Calculated properties

At the DFT-r2SCAN level, InPd5Se (space group P4/mmm) shows a N(EF) of 0.46 per eV per atom.
At the DFT-r2SCAN level, Zn9Mn4 (space group I-43m) shows a shortest Mn–Zn bond length of 2.59 Å and a shortest Zn–Zn bond length of 2.60 Å.
At the r2SCAN+SOC level, PtO2N2 (space group R-3m) shows a r²SCAN bandgap including SOC of 2.04 eV.
According to DFT-r2SCAN, Pd2CuAu6 (space group C2/m) has a number of electrons in occupied 4d states per Pd atom of 9.4, a palladium 4d band centre (filled states only, Fermi level at zero) of -2.16 eV, a number of electrons in occupied 3d states per Cu atom of 9.8, a copper 3d band centre (filled states only, Fermi level at zero) of -2.26 eV, a number of electrons in occupied 5d states per Au atom of 9.7 and a gold 5d band centre (filled states only, Fermi level at zero) of -4.29 eV.
At the DFT-r2SCAN level, Ga5PtLa (space group P4/mmm) shows a DOS at the Fermi level (SOC included) of 0.40 per eV per atom.
According to r2SCAN+U, Fe3ZnSr4O12 (space group Im-3m) (remark: metallic, and in good metals electrons carry most of the heat) has a bulk/shear modulus ratio of 1.70, a longitudinal acoustic velocity of 6.79 km s⁻¹, a shear-wave speed cs of 3.90 km s⁻¹, a Debye sound velocity vD of 4.33 km s⁻¹, a characteristic Debye temperature Θ of 572 K and a glass limit of κ_lat of 1.6 W/m·K.
At the r2SCAN+U level, PuMgCa2O6 (space group P2_1/c) shows a ⟨q_Bader⟩(Ca) of 1.60 e, a ⟨q_Bader⟩(Mg) of 1.76 e, a ⟨q_Bader⟩(Pu) of 2.62 e and a ⟨q_Bader⟩(O) of -1.26 e.
According to r2SCAN+rVV10, LaSr5Se6 (space group C2/m) has a plasma energy ħω_p of 2.53 eV, an rms electron group velocity at EF of 5.62 ×10⁵ m/s, a λ × ρ0 of 43.8 ×10⁻¹⁶ Ω m², a lowest free-carrier plasma energy of 2.43 eV, a plasma frequency along the direction where it is highest of 2.68 eV and a figure of merit ρλ along the optimal transport axis of 39.4 ×10⁻¹⁶ Ω m².